Computed values

| compound | space group | case | theory | remark | result |
|---|---|---|---|---|---|
| KSi (potassium silicide) | I41/acd | at 300 kelvin | r²SCAN | - | 3rd-order/2nd-order force ratio in percent for thermal displacements with classical statistics 24; Γ_4ph as a percentage of Γ_total for heat-carrying phonons 11; tunnelling contribution as a percentage of thermal conductivity 35 |
| K2Zn2Si8O19 | C2 | - | r²SCAN | signs depend on the cell's orientation | piezoelectric stress coefficient e14 -0.08 C/m²; piezoelectric stress coefficient e16 -0.02 C/m²; piezoelectric stress coefficient e21 -0.01 C/m²; piezoelectric stress coefficient e22 -0.29 C/m²; piezoelectric stress coefficient e23 -0.04 C/m²; piezoelectric stress coefficient e25 -0.17 C/m² |
| CaSnV2O8 (calcium tin vanadium oxide) | C2/m | at 600 kelvin | r²SCAN | - | heat-carrier mean free path (median) 9.7 nm; median phonon group velocity (heat-carrying modes) 2.8 km s⁻¹; median lifetime of heat-carrying phonons 3.0 ps |
| 6R-CaGe2 | R-3m | electrons | r2SCAN with spin–orbit coupling | The undoped crystal's own electrons and holes change the coefficient by 10 μV/K or more up to 10²¹ per cm³ at 300 K, up to 10²¹ at 600 K and up to 10²¹ at 900 K, and the second set's often at heavier doping and lower temperature too. Those values hang on the overlap, and on giving electrons and holes the same relaxation time. r2SCAN can close a real gap. HSE06 gives these bands no gap | thermopower S with 1e+18 carriers/cm³ at 900 K -75 μV/K; thermopower S with 1e+19 carriers/cm³ at 900 K -76 μV/K; thermopower S with 1e+20 carriers/cm³ at 900 K -84 μV/K; thermopower S with 1e+21 carriers/cm³ at 900 K -99 μV/K |